Simulation summary

Task: estimate the r2SCAN+rVV10 on r2SCAN geometries result for the recoil ejection of F from the surface of H-capped Si0.5Ge0.5(100)-(2×1) surface (one H per dimer atom) in which 6.5 H per nm² have been exchanged for F (primary knock-on atom F in the topmost position, 1 F–Si bond to the slab, directed along the normal toward vacuum, 1.22 nm² cell, 0 K) (remark: not checked against measurements).
Answer: ΔE for removal of neutral F to infinity (all atoms frozen) 6.71 eV

Q: What does r2SCAN meta-GGA give for the recoil ejection of H from the surface of bare p(2×2) buckled-dimer (100) surface of silicon modified by adding 1.7 HCl per square nanometer (H atom 0.51 Å below the topmost atom, with 1 H-Si bond to the surface, recoil along the outward surface normal, 1.18 nm² cell, 0 K) (remark: this method missed its lab check on differences between elements' cohesive energies)?
A: The ΔE for removal of neutral H to infinity (all atoms frozen) is 3.50 eV.

Q: What does r2SCAN meta-GGA give for the recoil ejection of Br from the surface of hydroxylated monoclinic HfO2(001), with 7.6 bridging OH per nm², then modified (OH replaced by Br: 0.9 per nm²) (kick along the outward normal to the Br atom, which has 1 Br-Hf bond to the surface and is outermost, 1.06 nm² cell at 0 K) (remark: not checked against measurements)?
A: The ΔE for removal of neutral Br to infinity (all atoms frozen) is 5.20 eV.

Task: estimate the RPBE on r2SCAN geometries result for the recoil ejection of Cl from the surface of (110) surface of copper, initially bare, with 11.2 chlorine atoms added per square nanometer (PKA: outermost Cl with 2 Cl–Cu bonds to the surface, direction: outward normal, cell: 0.72 nm², temperature: 0 K) (remark: the same calculation in r2SCAN missed its lab check on differences between elements' cohesive energies).
Answer: ΔE for removal of neutral Cl to infinity (all atoms frozen) 3.00 eV

Q: What does RPBE on r2SCAN geometries give for the recoil ejection of W from the surface of W(100) without adsorbates (momentum imparted at polar angle 25° from the outward normal, azimuth random among open directions, to the outermost W (9 W–W bonds to the surface), cell area 0.80 nm², T = 0 K) (remark: the same calculation in r2SCAN missed its lab check on differences between elements' cohesive energies; the free atom's calculated spin isn't the real one's)?
A: The ΔE for removal of neutral W to infinity (all atoms frozen) is 7.39 eV.

Q: What does RPBE on r2SCAN geometries give for the recoil ejection of SiF(OH) from the surface of α-quartz SiO2(0001) + 3.5 HF nm⁻² (added to the bare, siloxane-closed surface) (T = 0 K, supercell area 1.44 nm², outward normal recoil of the whole SiF(OH) species, with its Si atom 2.08 Å deeper than the topmost atom and 2 Si–O bonds to the surface) (remark: not checked against measurements)?
A: The neutral SiF(OH) removal energy at frozen geometry is 9.74 eV.

Task: estimate the r2SCAN meta-GGA result for the recoil ejection of AlF from the surface of fluorinated α-Al2O3(0001), with 15.3 bridging F per nm², then modified (O replaced by 2 F: 2.2 per nm²) (T = 0 K, supercell area 1.37 nm², outward normal recoil of the whole AlF species, with its Al atom 1.34 Å deeper than the topmost atom and 4 Al–F bonds to the surface) (remark: not checked against measurements).
Answer: neutral AlF removal energy at frozen geometry 13.53 eV

Task: estimate the r2SCAN+rVV10 on r2SCAN geometries result for the recoil ejection of MoCl2 from the surface of (110) surface of molybdenum, initially bare, with 4.8 chlorine atoms added per square nanometer (kick along the outward normal to the group MoCl2 as a whole with ligands that it shared with its neighbours, which has 10 Mo-Mo and 4 Cl-Mo bonds to the surface and whose Mo lies 1.82 Å below the highest atom, 0.84 nm² cell at 0 K) (remark: the same calculation in r2SCAN missed its lab check on differences between elements' cohesive energies).
Answer: neutral MoCl2 removal energy at frozen geometry 10.91 eV

Task: estimate the RPBE on r2SCAN geometries result for the recoil ejection of AlBr from the surface of initially bare Al(110), then modified (added Br: 1.1 per nm²) (kick along the outward normal to the group AlBr as a whole, which has 7 Al-Al bonds to the surface and whose Al lies 2.32 Å below the highest atom, 0.90 nm² cell at 0 K) (remark: the same calculation in r2SCAN missed its lab check on differences between elements' cohesive energies).
Answer: neutral AlBr removal energy at frozen geometry 1.82 eV

Q: What does RPBE on r2SCAN geometries give for the recoil ejection of Cl from the surface of Cl-modified Ge(100) (3.1 Cl atoms/nm² added to the clean p(2×2) buckled-dimer surface) (primary knock-on atom Cl in the topmost position, 1 Cl–Ge bond to the slab, directed along the normal toward vacuum, 1.28 nm² cell, 0 K) (remark: the same calculation in r2SCAN missed its lab check on differences between elements' cohesive energies)?
A: The ΔE for removal of neutral Cl to infinity (all atoms frozen) is 3.33 eV.

Task: estimate the PBEsol on r2SCAN geometries result for the recoil ejection of MoO from the surface of monolayer of MoS2, then modified (S replaced by O: 0.7 per nm²) (kick along the outward normal to the group MoO as a whole with ligands that it shared with its neighbours, which has 5 Mo-S and 2 O-Mo bonds to the surface and whose Mo lies 1.63 Å below the highest atom, 1.40 nm² cell at 0 K) (remark: not checked against measurements).
Answer: neutral MoO removal energy at frozen geometry 16.56 eV